Computed values

formula, space group, system, theory, greatest distance moved by any host atom [Å]
α-SrGeP2O8, -, "neutral H in an interstitial position (H_i), 48-atom cell", HSE, 0.523
Ta2ZrBa3O9, P4/mmm, "neutral Zr interstitial (Zr_i), 30-atom cell", r²SCAN, 0.450
Au2BaO2, I41/amd, "neutral H in an interstitial position (H_i), 30-atom cell", HSE, 0.870
Pt6Ca2Si3, P31m, "neutral Pt vacancy (V_Pt) (10-fold site), 33-atom cell", r²SCAN, 0.180